Crystal	Case	Theory	Remark	ΔG^‡ at 298 K, 1 bar for one step, referenced to isolated reactants [kJ/mol]	ΔG^‡ at 500 K, 1 bar for one step, referenced to isolated reactants [kJ/mol]	ΔG^‡ at 700 K, 1 bar for one step, referenced to isolated reactants [kJ/mol]
gas-phase reaction Ba(Me-amd)2 + H2O → Ba(OH)(Me-amd) + HMe-amd	Me-amd: N,N'-dimethylacetamidinato	ωB97M-V//PBE0-D3(BJ)	not checked against measurements; the saddle lies below the separated products; the reactants first form a complex; the barrier from the reactants' complex may be much higher	-29	0.0	30